DFT results

Tl2PbI4 (C2/m) / r²SCAN shifted to the HSE06 gap + spin-orbit coupling / refractive index at 589 nm in a direction 15° from the a axis: 2.96 / refractive index along the b axis at 589 nm: 3.10 / refractive index at 589 nm at 17° to the c axis: 3.15
C8H6MoO3 (P21/c) / r²SCAN+rVV10 shifted to the HSE06 gap / RI at 589 nm (along c): 1.90 / refractive index along the b axis at 589 nm: 2.01 / index of refraction for 589 nm light polarized perpendicular to the bc-plane: 2.01
Na3Np2PuSe6 (C2/m) / r²SCAN+rVV10 shifted to the HSE06 gap / refractive index at 589 nm in a direction 5° from the a axis: 2.22 / refractive index along the b axis at 589 nm: 2.39 / refractive index at 589 nm for light polarized nearly perpendicular to the ab plane: 2.41
ZnTiNb2O8 (P2) / r²SCAN shifted to the HSE06 gap / refractive index along the b axis at 589 nm: 2.26 / refractive index at 589 nm at 36° to the c axis: 2.38 / refractive index at 589 nm in a direction 37° from the a axis: 2.48